Computed values

formula	case	theory	remark	result
[Ca(H2O)9]²⁺(aq) + C2H4O7P2⁴⁻(aq) ⇌ [Ca(C2H4O7P2)(H2O)5]²⁻(aq) + 4 H2O	ligand, in any protonation state: 1-hydroxyethane-1,1-diphosphonate	ωB97M-V/C-PCM//B3LYP-D4 with no outer waters	the same calculation in ωB97M-V/SMD missed its lab check	log K for binding at 25 °C 35.9
aqueous complexation of [V(H2O)6]³⁺ with the dianion C3H2O4²⁻ yielding [V(C3H2O4)(H2O)4]⁺ plus 2 H2O	ligand, in any protonation state: malonate	r²SCAN-D4/SMD//B3LYP-D4 with 12 explicit outer waters	the same calculation in ωB97M-V/SMD missed its lab check; the method's mean absolute error on like measurements is 2.9 log units	log K for binding at 25 °C 10.1
conversion of [Mn(C2H8N2)(H2O)4]²⁺ to [Mn(C2H8N2)2(H2O)2]²⁺ in water with uptake of one C2H8N2 and loss of 2 H2O	ligand, in any protonation state: ethylenediamine	ωB97M-V/SMD//B3LYP-D4 with no outer waters	this method missed its lab check; the method's mean absolute error on like measurements is 9.3 log units	log K for binding at 25 °C 7.3; ΔrG° at 25 °C -41.5 kJ/mol
reaction [Fe(NH2OH)(H2O)5]²⁺ + NH2OH ⇌ [Fe(NH2OH)2(H2O)4]²⁺ + H2O in aqueous solution	ligand, in any protonation state: hydroxylamine	LC-ωPBE-D3(BJ)/SMD//B3LYP-D4 with no outer waters	the same calculation in ωB97M-V/SMD missed its lab check; the method's mean absolute error on like measurements is 10.4 log units	log K for binding at 25 °C 3.6
the aqueous equilibrium [Y(H2O)8]³⁺ + C2H4O7P2⁴⁻ ⇌ [Y(C2H4O7P2)(H2O)4]⁻ + 4 H2O	ligand, in any protonation state: 1-hydroxyethane-1,1-diphosphonate	ωB97M-V/C-PCM//B3LYP-D4 with no outer waters	the same calculation in ωB97M-V/SMD missed its lab check	log K for binding at 25 °C 53.9
formation of [Co(H2PO4)3(H2O)3]⁻ from [Co(H2PO4)2(H2O)4] and H2PO4⁻ in aqueous solution with release of H2O	ligand, in any protonation state: phosphate	ωB97M-V/C-PCM//B3LYP-D4 with no outer waters	the same calculation in ωB97M-V/SMD missed its lab check	log K for binding at 25 °C 5.6
aqueous equilibrium [La(H2O)9]³⁺ + Br⁻ ⇌ [LaBr(H2O)7]²⁺ + 2 H2O	-	ωB97M-V/SMD//B3LYP-D4 with no outer waters	this method missed its lab check; the method's mean absolute error on like measurements is 9.3 log units	log K for binding at 25 °C 0.7; ΔrG° at 25 °C -4.2 kJ/mol